Calculated properties

Within r2SCAN+U on a learned potential's paths, Ca diffusion via vacancies in Ruddlesden-Popper dicalcium manganate in I4$_{1}$/acd (ion charge: 2, path: the easiest that leads in all three directions) is found to have a 3D migration barrier of 4.07 eV.

S migration by the interstitial mechanism in 3R-WS2 in R3m (path: the easiest that leads in all three directions) was studied in r2SCAN+rVV10 on a learned potential's paths, where its 3D migration barrier equals 4.10 eV.

Within r2SCAN on a learned potential's paths, Al diffusing interstitially in delta-Ni$_{2}$Al$_{3}$ in P-3m1 (path: the easiest that leads in all three directions) is found to have a 3D migration barrier of 1.36 eV.

Within r2SCAN on a learned potential's paths, F migration by the interstitial mechanism in cubic perovskite RbHgF3 in Pm-3m (charge: -1, path: the easiest that leads in all three directions) is found to have a 3D migration barrier of 0.25 eV.

Mg diffusion via vacancies in ilmenite magnesium titanate (ion charge: 2, path: the easiest that leads in all three directions) was studied in r2SCAN on a learned potential's paths, where its 3D migration barrier equals 1.12 eV.

Within r2SCAN on a learned potential's paths, Si diffusing interstitially in Y$_{2}$RhSi$_{3}$ in P6$_{3}$/mmc (path: the easiest that leads in all three directions) is found to have a 3D migration barrier of 1.52 eV.

Within r2SCAN+rVV10 on a learned potential's paths, Mg migration by the interstitial mechanism in MgCdTe2 in Pmc21 (charge: 2, path: the easiest that leads in all three directions) is found to have a 3D migration barrier of 0.49 eV.

Within r2SCAN on a learned potential's paths, In diffusion via vacancies in corundum-type indium(III) sulfide (ion charge: 3, path: the easiest that leads in all three directions) is found to have a 3D migration barrier of 1.19 eV.

Within r2SCAN on a learned potential's paths, Nb diffusion via vacancies in A15 niobium-germanium in Pm-3n (path: the easiest that leads in all three directions) is found to have a 3D migration barrier of 1.30 eV.

Within r2SCAN on a learned potential's paths, O migration by the vacancy mechanism in rhombohedral LaAlO3 in R-3c (charge: -2, path: the easiest that leads in all three directions) is found to have a 3D migration barrier of 0.61 eV.

Within r2SCAN on a learned potential's paths, Sn diffusion via vacancies in beta-tin in I4$_{1}$/amd (path: the easiest that leads in all three directions) is found to have a 3D migration barrier of 0.17 eV.

Within r2SCAN on a learned potential's paths, Ca diffusion via vacancies in γ-calcium orthogermanate (ion charge: 2, path: the easiest that leads in all three directions) is found to have a 3D migration barrier of 1.73 eV.